HfCuAl in Imma by r2SCAN → unscreened plasma energy of free electrons 4.00 eV, least unscreened plasma energy over polarisations 3.76 eV, lowest plasmon 16.74 eV, plasmonic quality −ε1/ε2 at 633 nm 0.35, sunlight absorbed by an opaque piece 41 %, daylight through a 10 nm film 31 %
PtCu5Al6 in Immm, orthorhombic by r2SCAN → unscreened plasma energy of free electrons 5.68 eV, least unscreened plasma energy over polarisations 5.11 eV, lowest plasmon 17.33 eV, plasmonic quality −ε1/ε2 at 633 nm 0.48, sunlight absorbed by an opaque piece 29 %, daylight through a 10 nm film 14 %
Mg2RuSn in P63/mmc, hexagonal by r2SCAN → unscreened plasma energy of free electrons 4.59 eV, least unscreened plasma energy over polarisations 3.42 eV, lowest plasmon 14.06 eV, plasmonic quality −ε1/ε2 at 633 nm 0.24, sunlight absorbed by an opaque piece 44 %, daylight through a 10 nm film 45 %
Ni6AuZn5 in P2/m, monoclinic by r2SCAN → unscreened plasma energy of free electrons 5.23 eV, least unscreened plasma energy over polarisations 4.47 eV, lowest plasmon 11.58 eV, plasmonic quality −ε1/ε2 at 633 nm 0.48, sunlight absorbed by an opaque piece 38 %, daylight through a 10 nm film 33 %
TiTaAuC in R3m by r2SCAN → unscreened plasma energy of free electrons 2.41 eV, least unscreened plasma energy over polarisations 1.65 eV, lowest plasmon 14.04 eV, plasmonic quality −ε1/ε2 at 633 nm 0.11, sunlight absorbed by an opaque piece 41 %, daylight through a 10 nm film 29 %
Ba2Pd2Ag in C2/c by r2SCAN → unscreened plasma energy of free electrons 2.54 eV, least unscreened plasma energy over polarisations 1.98 eV, lowest plasmon 7.27 eV, sunlight absorbed by an opaque piece 52 %, daylight through a 10 nm film 37 %, width of hyperbolic range 0.00 eV
SrNi5Ge3 in Cmcm by r2SCAN → unscreened plasma energy of free electrons 2.88 eV, least unscreened plasma energy over polarisations 2.58 eV, lowest plasmon 15.94 eV, plasmonic quality −ε1/ε2 at 633 nm 0.38, sunlight absorbed by an opaque piece 40 %, daylight through a 10 nm film 30 %
Ba2Si3 in Cmcm, orthorhombic by r2SCAN → unscreened plasma energy of free electrons 3.14 eV, least unscreened plasma energy over polarisations 1.24 eV, lowest plasmon 11.38 eV, sunlight absorbed by an opaque piece 53 %, daylight through a 10 nm film 49 %, width of hyperbolic range 0.00 eV
YPdCuSn in F-43m, cubic by r2SCAN → unscreened plasma energy of free electrons 4.56 eV, lowest plasmon 13.41 eV, plasmonic quality −ε1/ε2 at 633 nm 0.34, sunlight absorbed by an opaque piece 44 %, daylight through a 10 nm film 30 %, mean interband ε2 from 800 to 2500 nm 19
CaLaGe2 in Amm2, orthorhombic by r2SCAN → unscreened plasma energy of free electrons 2.80 eV, least unscreened plasma energy over polarisations 2.15 eV, lowest plasmon 12.92 eV, sunlight absorbed by an opaque piece 55 %, daylight through a 10 nm film 30 %, width of hyperbolic range 0.00 eV
Ca3Zn8Ga3 in Immm by r2SCAN → unscreened plasma energy of free electrons 4.72 eV, least unscreened plasma energy over polarisations 4.07 eV, lowest plasmon 12.68 eV, plasmonic quality −ε1/ε2 at 633 nm 0.54, sunlight absorbed by an opaque piece 28 %, daylight through a 10 nm film 18 %
Fe2Rh4InAl in P4/mmm, tetragonal by r2SCAN → unscreened plasma energy of free electrons 4.51 eV, least unscreened plasma energy over polarisations 4.23 eV, lowest plasmon 16.84 eV, sunlight absorbed by an opaque piece 44 %, daylight through a 10 nm film 16 %, width of hyperbolic range 0.00 eV
AgSe2 in Pa-3, cubic by r2SCAN → unscreened plasma energy of free electrons 4.00 eV, lowest plasmon 1.70 eV, width of clear window above plasmon 0.00 eV, sunlight absorbed by an opaque piece 57 %, daylight through a 10 nm film 67 %, mean interband ε2 from 800 to 2500 nm 8.4
Fe6CoNi in R-3m, rhombohedral by r2SCAN → unscreened plasma energy of free electrons 6.09 eV, lowest plasmon 7.05 eV, plasmonic quality −ε1/ε2 at 633 nm 0.14, sunlight absorbed by an opaque piece 35 %, daylight through a 10 nm film 20 %, width of hyperbolic range 0.00 eV
TaMo6 in R-3 by r2SCAN → unscreened plasma energy of free electrons 7.36 eV, least unscreened plasma energy over polarisations 7.30 eV, lowest plasmon 11.11 eV, plasmonic quality −ε1/ε2 at 633 nm 0.05, sunlight absorbed by an opaque piece 34 %, daylight through a 10 nm film 15 %
MgHg2 in I4/mmm, tetragonal by r2SCAN → unscreened plasma energy of free electrons 6.90 eV, least unscreened plasma energy over polarisations 5.84 eV, lowest plasmon 7.88 eV, plasmonic quality −ε1/ε2 at 633 nm 1.0, sunlight absorbed by an opaque piece 22 %, daylight through a 10 nm film 15 %
Ga3Al in Imm2, orthorhombic by r2SCAN → unscreened plasma energy of free electrons 12.36 eV, least unscreened plasma energy over polarisations 11.70 eV, lowest plasmon 14.10 eV, plasmonic quality −ε1/ε2 at 633 nm 5.8, sunlight absorbed by an opaque piece 4 %, daylight through a 10 nm film 9 %
Pd3AuTe8 in C2/m, monoclinic by r²SCAN+rVV10 → unscreened plasma energy of free electrons 5.15 eV, least unscreened plasma energy over polarisations 4.90 eV, lowest plasmon 17.79 eV, plasmonic quality −ε1/ε2 at 633 nm 1.4, sunlight absorbed by an opaque piece 22 %, daylight through a 10 nm film 22 %
Fe7SnN2 in P4/mmm, tetragonal by r2SCAN → unscreened plasma energy of free electrons 2.35 eV, least unscreened plasma energy over polarisations 1.79 eV, lowest plasmon 15.97 eV, sunlight absorbed by an opaque piece 42 %, daylight through a 10 nm film 19 %, width of hyperbolic range 0.00 eV
FeCo4Zn2 in Cmmm by r2SCAN → unscreened plasma energy of free electrons 6.21 eV, least unscreened plasma energy over polarisations 5.98 eV, lowest plasmon 14.20 eV, plasmonic quality −ε1/ε2 at 633 nm 0.35, sunlight absorbed by an opaque piece 32 %, daylight through a 10 nm film 25 %
Y2Fe3Ru in P63/mmc, hexagonal by r2SCAN → unscreened plasma energy of free electrons 2.61 eV, least unscreened plasma energy over polarisations 2.36 eV, lowest plasmon 8.37 eV, plasmonic quality −ε1/ε2 at 633 nm 0.08, sunlight absorbed by an opaque piece 41 %, daylight through a 10 nm film 22 %
Ga4Al3 in C2/m, monoclinic by r2SCAN → unscreened plasma energy of free electrons 9.44 eV, least unscreened plasma energy over polarisations 8.85 eV, lowest plasmon 14.38 eV, plasmonic quality −ε1/ε2 at 633 nm 2.1, sunlight absorbed by an opaque piece 10 %, daylight through a 10 nm film 8 %
La4SiAsSe2 in P2/m, monoclinic by r²SCAN+rVV10 → unscreened plasma energy of free electrons 3.25 eV, lowest plasmon 0.89 eV, width of clear window above plasmon 0.00 eV, sunlight absorbed by an opaque piece 67 %, daylight through a 10 nm film 55 %, width of hyperbolic range 0.00 eV
AgZn7Ga4 in P-3m1, trigonal by r2SCAN → unscreened plasma energy of free electrons 8.55 eV, least unscreened plasma energy over polarisations 6.40 eV, lowest plasmon 12.39 eV, plasmonic quality −ε1/ε2 at 633 nm 1.6, sunlight absorbed by an opaque piece 14 %, daylight through a 10 nm film 12 %
SmPd2As2 in I4/mmm, tetragonal by r2SCAN → unscreened plasma energy of free electrons 4.30 eV, least unscreened plasma energy over polarisations 4.04 eV, lowest plasmon 14.54 eV, sunlight absorbed by an opaque piece 46 %, daylight through a 10 nm film 34 %, width of hyperbolic range 0.00 eV
CaRhSn3 in I4mm, tetragonal by r2SCAN → unscreened plasma energy of free electrons 4.02 eV, least unscreened plasma energy over polarisations 3.70 eV, lowest plasmon 13.38 eV, plasmonic quality −ε1/ε2 at 633 nm 0.04, sunlight absorbed by an opaque piece 38 %, daylight through a 10 nm film 24 %
Fe2Co2Al in R-3m, rhombohedral by r2SCAN → unscreened plasma energy of free electrons 6.45 eV, least unscreened plasma energy over polarisations 6.16 eV, lowest plasmon 17.29 eV, plasmonic quality −ε1/ε2 at 633 nm 0.13, sunlight absorbed by an opaque piece 37 %, daylight through a 10 nm film 26 %
Hf3Ti2As3 in P63/mcm by r2SCAN → unscreened plasma energy of free electrons 2.54 eV, least unscreened plasma energy over polarisations 2.22 eV, lowest plasmon 19.88 eV, sunlight absorbed by an opaque piece 44 %, daylight through a 10 nm film 23 %, width of hyperbolic range 0.00 eV
Sr2CdZn4Sn3 in P-4m2 by r2SCAN → unscreened plasma energy of free electrons 4.20 eV, least unscreened plasma energy over polarisations 1.95 eV, lowest plasmon 11.64 eV, sunlight absorbed by an opaque piece 44 %, daylight through a 10 nm film 18 %, width of hyperbolic range 0.41 eV
InTa3Se6 in P63/mcm, hexagonal by r²SCAN+rVV10 → unscreened plasma energy of free electrons 2.73 eV, least unscreened plasma energy over polarisations 1.89 eV, lowest plasmon 0.97 eV, width of clear window above plasmon 0.65 eV, sunlight absorbed by an opaque piece 69 %, daylight through a 10 nm film 51 %
Ba2Ca3Pt2 in C2/m, monoclinic by r2SCAN → unscreened plasma energy of free electrons 2.16 eV, least unscreened plasma energy over polarisations 2.07 eV, lowest plasmon 8.46 eV, plasmonic quality −ε1/ε2 at 633 nm 0.53, sunlight absorbed by an opaque piece 45 %, daylight through a 10 nm film 47 %
ScMg2Rh in P4mm, tetragonal by r2SCAN → unscreened plasma energy of free electrons 4.25 eV, least unscreened plasma energy over polarisations 3.81 eV, lowest plasmon 11.22 eV, plasmonic quality −ε1/ε2 at 633 nm 0.28, sunlight absorbed by an opaque piece 39 %, daylight through a 10 nm film 32 %